Calculated properties

HSEsol run on Y4N3 (space group I4/mmm, tetragonal), (100) face, 12.2 Å thick layer finished: workfunction = 2.0 eV
PBEsol run on Hf2ZrMo3N6 (space group P-62m, hexagonal), (10-10) face, 8.8 Å thick layer finished: workfunction = 4.1 eV
PBEsol run on YPd2Ga (space group Pnma, orthorhombic), (001) face, 8.3 Å thick layer finished: workfunction = 3.8 eV
r2SCAN run on WSnS3Se (space group Imm2, orthorhombic), (110) face, 5.1 Å thick layer finished: workfunction = 5.2 eV
r2SCAN+D3(BJ) run on Y2PtTe (space group R-3m, rhombohedral), (11-20) face, 4.1 Å thick layer finished: workfunction = 3.5 eV
HSE06 run on Pt4Cu3Al (space group C2/m, monoclinic), (100) face, 3.9 Å thick layer finished: workfunction = 5.2 eV
HSE06 run on V3Cu (space group Cmmm), (010) surface, 5.8 Å film finished: workfunction = 4.5 eV
HSE06 run on Sc2InS, (11-20)-oriented slab, ca. 9 Å thick, in the ordered crystal's own setting finished: workfunction = 2.8 eV
r2SCAN+rVV10 run on MnFe2Ni (space group P3m1, trigonal), (11-20) face, 6.1 Å thick layer (remark: doubtful: the cells may differ in a second way, such as a distortion that only some of them made, so their differences needn't come from the stated change) finished: workfunction = 3.9 eV
HSE06 run on Ti2In2N (space group R-3m, rhombohedral), (11-20) face, 9.4 Å thick layer finished: workfunction = 3.6 eV
r2SCAN run on NiFe2Se4 (space group C2/m, monoclinic), (001) face, 10.4 Å thick layer (remark: doubtful) finished: workfunction = 5.5 eV
HSE06 run on ScRhAu2 (space group I4/mmm), (100) surface, 9.7 Å film finished: workfunction = 4.3 eV
LDA run on ordered Mg0.25Zn0.75O (space group Cmcm, orthorhombic), (100) face, 7.8 Å thick layer finished: workfunction = 6.1 eV
rev-vdW-DF2 run on CuBr2 (cupric bromide) (space group C2/m, monoclinic), nanosheet, 2-layer slab finished: workfunction = 6.1 eV
SCAN+rVV10 run on Y2GaSi2 (space group Immm), (100) surface, 8.0 Å film finished: workfunction = 3.7 eV
LDA run on TaAs2, (101) film, about 10 Å thick finished: workfunction = 5.0 eV